DFT results

compound	case	method	remark	result
amorphous In-Ga-Zn oxide (In:Ga:Zn = 2:1:1)	O atom (bonded to 1 In, 1 Ga and 1 Zn; 2.93 Å from the defect) at an O vacancy holding two H (charge +2; as one H on metal and a hydroxyl; the missing O was bonded to 4 In; nearest metals In at 2.0 Å, In at 2.3 Å, In at 2.4 Å, In at 2.7 Å and In at 3.6 Å)	HSE06 on r²SCAN geometries	such values missed their lab check; a learned potential made the glass	¹⁷O quadrupole coupling C_Q (eQV_zz/h) 2.43 MHz
a-InGaZnO (In:Ga:Zn = 3:1:1)	O atom (bonded to 4 In at 2.11 to 2.18 Å), undefected host, quenched structure no. 4	LAK on r²SCAN geometries	such values missed their lab check; a learned potential made the glass	¹⁷O quadrupole coupling C_Q (eQV_zz/h) -2.29 MHz
a-InGaZnO (In:Ga:Zn = 3:1:2)	O atom (bonded to 2 In, 1 Ga and 1 Zn; 3.14 Å from the defect) at an O vacancy holding one H (charge +1; as H on metal; the missing O was bonded to 2 In and 1 Ga; nearest metals In at 2.0 Å, In at 2.4 Å, Ga at 2.4 Å, Ga at 3.2 Å and Zn at 3.5 Å)	HSE06 on r²SCAN geometries	such values missed their lab check; a learned potential made the glass; the sign means little, as η is near 1	¹⁷O quadrupole coupling C_Q (eQV_zz/h) 1.97 MHz
a-InGaZnO₄	O atom (bonded to 1 In, 1 Ga and 1 Zn; 2.59 Å from the defect) at an O vacancy holding one H (charge +1; as H on metal; the missing O was bonded to 2 Ga and 1 Zn; nearest metals Ga at 1.8 Å, Zn at 2.0 Å, Ga at 2.8 Å, In at 2.9 Å and In at 3.4 Å)	HSE06 on r²SCAN geometries	such values missed their lab check; a learned potential made the glass; includes a lasting rearrangement of the glass	¹⁷O quadrupole coupling C_Q (eQV_zz/h) 5.37 MHz
amorphous indium-gallium oxide (1:2 In:Ga)	O atom (neighbours Ga at 1.80 Å (which has 4 O), Ga at 1.87 Å (5 O), In at 2.19 Å (6 O); 2.49 Å from the defect) at an O vacancy (charge +2; the missing O was bonded to 2 In and 2 Ga; nearest metals In at 2.1 Å, Ga at 2.4 Å, Ga at 2.5 Å, In at 2.5 Å and Ga at 3.6 Å)	HSE06 on r²SCAN geometries	such values missed their lab check; a learned potential made the glass	¹⁷O quadrupole coupling C_Q (eQV_zz/h) 6.92 MHz; ηQ 0.63
amorphous In-Ga-Zn oxide (In:Ga:Zn = 1:1:2)	O atom (bonded to 2 In, 1 Ga and 2 Zn; 3.97 Å from the defect) at interstitial H (charge -1; as H on metal; nearest metals Ga at 1.6 Å, Ga at 2.4 Å, In at 2.4 Å, Zn at 2.5 Å and Zn at 3.2 Å)	r2SCAN	such values missed their lab check; a learned potential made the glass; usually not the lowest form at this charge	¹⁷O quadrupole coupling C_Q (eQV_zz/h) 2.19 MHz; ηQ 0.70
a-InGaZnO (In:Ga:Zn = 5:1:3)	O atom (bonded to 4 In; 3.95 Å from the defect) at interstitial H (charge -1; as a hydroxyl; nearest metals Zn at 2.6 Å, In at 2.6 Å, Zn at 3.0 Å, In at 3.0 Å and In at 3.2 Å)	r2SCAN	such values missed their lab check; a learned potential made the glass; it may ionize in a larger cell; metals trap two of the electrons, and in HSE06 such forms are almost never as stable as charge +1; includes a lasting rearrangement of the glass	¹⁷O quadrupole coupling C_Q (eQV_zz/h) 3.11 MHz; ηQ 0.82
a-InGaZnO (In:Ga:Zn = 1:3:2)	O atom (bonded to 2 Ga and 1 Zn; 3.51 Å from the defect) at interstitial H (charge +1; as a hydroxyl; nearest metals Ga at 2.4 Å, Zn at 2.5 Å, Ga at 2.9 Å, In at 3.0 Å and In at 3.0 Å)	LAK on r²SCAN geometries	such values missed their lab check; a learned potential made the glass	¹⁷O quadrupole coupling C_Q (eQV_zz/h) 5.00 MHz
amorphous In-Ga oxide (In:Ga = 1:5)	O atom (bonded to 3 Ga; 3.82 Å from the defect) at interstitial H (charge -1; as a hydroxyl; nearest metals Ga at 2.6 Å, Ga at 2.6 Å, In at 2.8 Å, Ga at 3.1 Å and Ga at 3.1 Å)	HSE06 on r²SCAN geometries	such values missed their lab check; a learned potential made the glass; metals trap two of the electrons, and in HSE06 such forms are almost never as stable as charge +1	¹⁷O quadrupole coupling C_Q (eQV_zz/h) 5.66 MHz
a-InGaZnO (In:Ga:Zn = 2:1:2)	O atom (bonded to 2 In and 1 Zn; to 2 In and 2 Zn without the defect; 2.90 Å from the defect) at interstitial H (charge -1; as H on metal; nearest metals Zn at 1.5 Å, Zn at 1.9 Å, Zn at 2.3 Å, In at 2.7 Å and Zn at 3.3 Å)	HSE06 on r²SCAN geometries	such values missed their lab check; a learned potential made the glass; usually not the lowest form at this charge; includes a lasting rearrangement of the glass	¹⁷O quadrupole coupling C_Q (eQV_zz/h) 3.62 MHz
a-InGaZnO (In:Ga:Zn = 5:1:6)	O atom (bonded to 1 In and 3 Zn; 3.93 Å from the defect) at interstitial H (charge -1; as H on metal; nearest metals Zn at 1.7 Å, Zn at 1.8 Å, Zn at 2.7 Å, Zn at 3.1 Å and Zn at 3.2 Å)	LAK on r²SCAN geometries	such values missed their lab check; a learned potential made the glass; usually not the lowest form at this charge	¹⁷O quadrupole coupling C_Q (eQV_zz/h) -1.90 MHz
amorphous gallium-zinc oxide (5:1 Ga:Zn)	O atom (bonded to 3 Ga; 2.66 Å from the defect) at an O vacancy holding two H (charge 0; as two H on metals; the missing O was bonded to 3 Ga; nearest metals Ga at 1.6 Å, Ga at 2.0 Å, Ga at 2.1 Å, Ga at 3.5 Å and Ga at 3.5 Å)	HSE06 on r²SCAN geometries	such values missed their lab check; a learned potential made the glass	¹⁷O quadrupole coupling C_Q (eQV_zz/h) 4.45 MHz
a-InGaZnO (In:Ga:Zn = 1:1:4)	O atom (bonded to 1 In, 1 Ga and 2 Zn; 2.66 Å from the defect) at interstitial H (charge -1; as H on metal; nearest metals Zn at 1.7 Å, In at 2.0 Å, Zn at 2.4 Å, Zn at 3.1 Å and Ga at 3.3 Å)	HSE06 on r²SCAN geometries	such values missed their lab check; a learned potential made the glass; usually not the lowest form at this charge	¹⁷O quadrupole coupling C_Q (eQV_zz/h) -4.01 MHz
amorphous In-Ga-Zn oxide (In:Ga:Zn = 1:4:1)	O atom (bonded to 2 In and 1 Ga; to 2 In and 2 Ga without the defect; 2.41 Å from the defect) at an O vacancy holding one H (charge +1; as H on metal; the missing O was bonded to 1 In and 2 Ga; nearest metals Ga at 1.7 Å, Ga at 1.9 Å, In at 2.2 Å, Ga at 3.4 Å and In at 3.4 Å)	LAK on r²SCAN geometries	such values missed their lab check; a learned potential made the glass	¹⁷O quadrupole coupling C_Q (eQV_zz/h) 4.31 MHz
a-InGaZnO (In:Ga:Zn = 4:1:1)	O atom (bonded to 4 In at 2.10 to 2.23 Å), undefected host, quenched structure no. 2	r2SCAN	such values missed their lab check; a learned potential made the glass; the sign means little, as η is near 1	¹⁷O quadrupole coupling C_Q (eQV_zz/h) -2.61 MHz; ηQ 0.97
amorphous In-Zn oxide (In:Zn = 1:1)	O atom (bonded to 2 In and 2 Zn; 2.92 Å from the defect) at an O vacancy (charge +2; the missing O was bonded to 3 In and 1 Zn; nearest metals Zn at 2.1 Å, In at 2.4 Å, In at 2.6 Å, In at 2.7 Å and Zn at 2.8 Å)	HSE06 on r²SCAN geometries	such values missed their lab check; a learned potential made the glass	¹⁷O quadrupole coupling C_Q (eQV_zz/h) -1.84 MHz
a-InGaZnO (In:Ga:Zn = 1:3:6)	O atom (neighbours Ga at 1.89 Å (which has 4 O), Ga at 1.97 Å (3 O), Zn at 2.15 Å (5 O), Zn at 2.18 Å (4 O); 2.55 Å from the defect) at an O vacancy holding one H (charge -1; as H on metal; the missing O was bonded to 2 Ga and 1 Zn; nearest metals Ga at 1.8 Å, Zn at 2.0 Å, Ga at 2.4 Å, Zn at 2.5 Å and Zn at 3.1 Å)	HSE06 on r²SCAN geometries	such values missed their lab check; a learned potential made the glass; it may ionize in a larger cell; metals trap two of the electrons, and in HSE06 such forms are almost never as stable as charge +1	¹⁷O quadrupole coupling C_Q (eQV_zz/h) -1.21 MHz; ηQ 0.37
amorphous In-Ga-Zn oxide (In:Ga:Zn = 4:2:3)	O atom (bonded to 4 In; 3.86 Å from the defect) at an O vacancy (charge +2; the missing O was bonded to 1 In, 2 Ga and 1 Zn; nearest metals In at 2.2 Å, Ga at 2.2 Å, Ga at 2.4 Å, Zn at 3.1 Å and Ga at 3.2 Å)	r2SCAN	such values missed their lab check; a learned potential made the glass; the structure isn't a minimum in HSE06	¹⁷O quadrupole coupling C_Q (eQV_zz/h) 1.97 MHz; ηQ 0.12
amorphous In-Ga-Zn oxide (In:Ga:Zn = 3:2:1)	O atom (bonded to 2 In and 1 Zn; 3.77 Å from the defect) at interstitial H (charge +1; as a hydroxyl; nearest metals Ga at 2.4 Å, Ga at 2.7 Å, In at 2.8 Å, Ga at 3.1 Å and Ga at 3.4 Å)	HSE06 on r²SCAN geometries	such values missed their lab check; a learned potential made the glass	¹⁷O quadrupole coupling C_Q (eQV_zz/h) 6.54 MHz
amorphous indium-zinc oxide (1:2 In:Zn)	O atom (bonded to 1 In and 3 Zn; 3.14 Å from the defect) at an O vacancy (charge +2; the missing O was bonded to 1 In and 3 Zn; nearest metals In at 2.3 Å, Zn at 2.4 Å, Zn at 2.5 Å, Zn at 2.7 Å and Zn at 3.3 Å)	HSE06 on r²SCAN geometries	such values missed their lab check; a learned potential made the glass; the sign means little, as η is near 1	¹⁷O quadrupole coupling C_Q (eQV_zz/h) -3.21 MHz
amorphous indium-zinc oxide (1:3 In:Zn)	O atom (bonded to 2 In and 2 Zn; 3.12 Å from the defect) at an O vacancy holding one H (charge -1; as H on metal; the missing O was bonded to 1 In and 3 Zn; nearest metals Zn at 1.5 Å, Zn at 1.8 Å, In at 2.0 Å, Zn at 2.5 Å and Zn at 3.1 Å)	r2SCAN	such values missed their lab check; a learned potential made the glass; it may ionize in a larger cell; metals trap two of the electrons, and in HSE06 such forms are almost never as stable as charge +1	¹⁷O quadrupole coupling C_Q (eQV_zz/h) 1.84 MHz; ηQ 0.86
a-InGaZnO (In:Ga:Zn = 2:2:1)	O atom (bonded to 2 Ga and 1 Zn; 3.91 Å from the defect) at interstitial H (charge +1; as a hydroxyl; nearest metals Zn at 2.3 Å, In at 2.5 Å, Zn at 2.6 Å, In at 2.6 Å and In at 2.8 Å)	HSE06 on r²SCAN geometries	such values missed their lab check; a learned potential made the glass	¹⁷O quadrupole coupling C_Q (eQV_zz/h) 6.36 MHz
amorphous gallium-zinc oxide (2:1 Ga:Zn)	O atom (bonded to 2 Ga and 1 Zn; 3.65 Å from the defect) at interstitial H (charge -1; as a hydroxyl; nearest metals Zn at 2.6 Å, Zn at 2.6 Å, Zn at 2.6 Å, Zn at 2.7 Å and Zn at 2.7 Å)	LAK on r²SCAN geometries	such values missed their lab check; a learned potential made the glass; metals trap two of the electrons, and in HSE06 such forms are almost never as stable as charge +1; includes a lasting rearrangement of the glass	¹⁷O quadrupole coupling C_Q (eQV_zz/h) 5.22 MHz
amorphous indium-gallium oxide (2:1 In:Ga)	O atom (neighbours Ga at 1.94 Å (which has 5 O), In at 2.01 Å (5 O), In at 2.06 Å (4 O); 3.83 Å from the defect) at interstitial H (charge -1; as H on metal; nearest metals In at 1.9 Å, In at 1.9 Å, In at 2.8 Å, In at 3.0 Å and In at 3.3 Å)	LAK on r²SCAN geometries	such values missed their lab check; a learned potential made the glass; usually not the lowest form at this charge; includes a lasting rearrangement of the glass	¹⁷O quadrupole coupling C_Q (eQV_zz/h) 4.14 MHz; ηQ 0.69